DFT results

compound & case & method & density [g/cm³] & effective polar phonon frequency [cm-1] \\
\hline
polar orthorhombic (Pca21) ZrO2 with Ge on 6.25% of the cation sites and uncompensated vacancies on 1.56% of the O sites & stress-free, one quasi-random Zr30Ge2O63 cell & r2SCAN+rVV10 & 5.948 & 294 \\